Computed values

amorphous HfO2 with 6.7×10¹⁴ OH/cm², full inhibitor layer of pyridine (bound by pyridine → pyridine*), lateral cell area 1.19 nm², 1.7 molecules per square nanometre by rev-vdW-DF2//r2SCAN+rVV10 (remark: r2SCAN+rVV10 missed its lab check on layers' densities and losses; one more molecule would fit; one patch of a glass that a learned potential made; this layer may not form) -> average reaction energy per molecule -0.97 eV, ΔE for re-adding the most weakly bound molecule to the layer -0.76 eV
HfN [No. 225], Ru impurity, element-rich limits at μi = μi(pure element) or where a vacancy formation energy reaches zero, other compounds neglected by r²SCAN (remark: this method missed its lab check) -> equilibrium activation energy Q for diffusion via N vacancies in the Hf-rich limit, measured from its lowest-energy site 3.52 eV, equilibrium activation energy Q for diffusion via N vacancies in the N-rich limit, measured from its lowest-energy site 6.18 eV
an isolated pair of neutral Sc and Ga atoms, lowest electronic state found, head-on collision, by centre-of-mass energy by scalar-relativistic ωB97M-V (remark: not checked against measurements) -> distance of closest approach at 1 eV 2.065 angstrom, distance of closest approach at 3 eV 1.861 angstrom, distance of closest approach at 10 eV 1.556 angstrom, distance of closest approach at 30 eV 1.280 angstrom, distance of closest approach at 100 eV 0.994 angstrom, distance of closest approach at 300 eV 0.740 angstrom
amorphous In-Ga-Zn oxide (In:Ga:Zn = 2:2:1), Ga atom (bonded to 5 O; to 4 O without the defect; 2.37 Å from the defect) at interstitial H (charge +1; as a hydroxyl; nearest metals Ga at 2.4 Å, In at 2.6 Å, In at 2.7 Å, In at 3.0 Å and Ga at 3.3 Å) by LAK on r2SCAN geometries (remark: such values missed their lab check; a learned potential made the glass; includes a lasting rearrangement of the glass) -> ⁷¹Ga QCC (C_Q) -15.8 MHz
gaseous Sb(NMe2), name: (dimethylamido)antimony by PBE0-D3(BJ)//ωB97X-D3(BJ) (remark: not checked against measurements) -> vertical photodetachment energy of the anion 1.03 eV
tetragonal SrTiO3, vacancy-H pair (V_Sr–H_i), charge 0, spin 1/2, about C1 symmetry, nucleus: Sr with 12 O at 2.56 to 2.93 Å, 2.93 Å from the atom with the most spin by HSE06 (remark: this charge is never the stable one; some of the distortion may be the host's own) -> ⁸⁷Sr QCC (eQV_zz/h) 16.0 MHz, asymmetry parameter η 0.56, local spin population from Voronoi analysis -0.002 electrons, l = 0 projected spin population in the atom's PAW sphere -0.002 electrons, d-orbital spin population in the atom's PAW sphere -0.002 electrons
an isolated pair of neutral In and Sb atoms, lowest electronic state found, classical scattering by the repulsive part of the potential, Sb striking In at rest, by laboratory energy by scalar-relativistic r2SCAN (remark: not checked against measurements) -> nuclear stopping cross-section Sn(E) at E = 206 eV 560 eV Å², nuclear stopping cross-section Sn(E) at E = 618 eV 1110 eV Å², nuclear stopping cross-section Sn(E) at E = 2060 eV 2110 eV Å², nuclear stopping cross-section Sn(E) at E = 6181 eV 3420 eV Å²
bare Rh(111), surface Rh atom (bonded to 9 Rh, and to Cl of the adsorbate; level with the adsorbate-free surface's top heavy atom; one of 3 alike) beside reacted HCl (split into Cl (on Rh) and H (on Rh)), coverage 1.01 per nm² by r2SCAN+rVV10 (remark: other products may be lower) -> smallest bond length d(Rh–Rh) 2.62 angstrom, Rh-Rh bond length (max) 2.77 angstrom, surface–adsorbate Rh–Cl bond length 2.41 angstrom
Al3Sc [No. 221], I_i diffusion, between jumps I replaces a lattice Al and forces it out, taken at the rate-limiting saddle for 3D migration, where I adjoins 6 Al and 2 Sc and host Al lies off the regular sites by r²SCAN -> d_min(I-Al) 2.56 angstrom, d_min(I-Sc) 2.82 angstrom, distance from I to the nearest ideal Al lattice site (vacant) 1.52 angstrom
the aqueous cleavage of the Ge-O bond of Ge(OH)3-OSiH3 (a cluster model of SiGe's oxide) by acetic acid, 3 further explicit waters, etchant at 1 mol/L, an alternative to the lowest path found, associative path by ωB97M-V/SMD//B3LYP-D4 (remark: this method missed its lab check) -> largest free energy barrier at 25 °C measured from the reactants or any preceding minimum 67.5 kJ mol⁻¹
AlH(CH3)2I adsorbed on Al-terminated theta-CuAl2(001) by RPBE//rev-vdW-DF2 (remark: the same calculation in rev-vdW-DF2 missed its lab check) -> ΔE_form (ref. Al(s), CH4(g), HI(g), H2(g)) -0.55 eV
tetragonal (P42/nmc) ZrO2 with uncompensated O vacancies on 4.69% of the O sites, Zr32O61 cell at its equilibrium lattice parameters by HSE06 (remark: not checked against measurements) -> minimum pseudocubic lattice parameter 5.066 angstrom, middle pseudocubic lattice parameter 5.067 angstrom, long-axis lattice parameter of the pseudocubic cell 5.182 angstrom
N in place of O in the a-HfO2 stack between Ti3AlC(001) electrodes, at interface 1, 1.6 Å away from the last atomic plane of the electrode, bonded to 1×Al and 2×Hf, 7.2×10¹³ cm⁻² by HSE06 (remark: one site in one model; run without spin; only its sign was checked against measurements) -> electron Schottky barrier shift (positive if the effective work function rises) 0.11 eV
a-InGaZnO4 with OH coverage of 6.9 nm⁻², surface Ga atom (bonded to 5 O; 4.4 Å below the adsorbate-free surface's top heavy atom) beside reacted H2S (split into SH (on Zn) and H (on O)), at a coverage of 0.86/nm² by PBEsol ΔSCF on r2SCAN+rVV10 geometries (remark: its lab check passed, but had no case like this; one small patch, and a learned potential made the glass; the surface is metastable, as it has a lower form; other products may be lower) -> XPS chemical shift of Ga 2p3/2 from the substrate component 0.13 eV
Ga-Zn-O in the amorphous phase (Ga:Zn at. ratio 1:1), Zn atom (bonded to 4 O; 2.94 Å from the defect) at an O vacancy holding one H (charge +1; as H on metal; the missing O was bonded to 2 Ga and 2 Zn; nearest metals Ga at 1.8 Å, Zn at 2.0 Å, Ga at 2.5 Å, Zn at 2.7 Å and Zn at 2.9 Å) by r²SCAN (remark: such values missed their lab check; a learned potential made the glass; the sign means little, as η is near 1) -> nuclear quadrupole coupling constant C_Q of ⁶⁷Zn -30.6 MHz, electric field gradient asymmetry parameter 0.90
Br-terminated Si(100)-(2×1), one Br per dimer atom, etch step (*Si)2(*SiBr)SiBr + Br2(g) → (*Si)(*SiBr)SiBr2 + *SiBr (Br2 breaking the Si-Si back bond), surface area of 1.18 nm² per cell by r2SCAN+rVV10 -> Si-Br distance at the transition state (a bond that the reaction forms, shorter of two) 3.10 Å, Si-Br distance at the transition state (a bond that the reaction forms, longer of two) 3.30 Å, r‡(Br-Br), bond cleaved in the reaction 2.70 angstrom, r‡(Si-Si), bond cleaved in the reaction 2.52 angstrom, minimum possible magnitude of the TS imaginary frequency 163 cm-1